crystal & system & functional & remark & ΔE_B(Al 2p3/2) relative to the substrate line [eV] & initial-state contribution to the Al 2p3/2 core-level shift relative to the substrate peak [eV] & Al 2p3/2 core-level shift from the substrate line (final-state part only) [eV] \\
\hline
bare alpha-Al2O3 (0001) & surface Al atom (bonded to 3 O, and to C of the adsorbate; 0.5 Å above the adsorbate-free surface's top heavy atom; one of 2 alike) beside intact adsorbed MgCp2, coverage 0.73 × 10¹⁴ cm⁻² & r2SCAN ΔSCF on r2SCAN+rVV10 geometries & its lab check passed, but had no case like this; partly dissociated, with a bond stretched by over 18% & -0.61 & -0.61 & 0.00 \\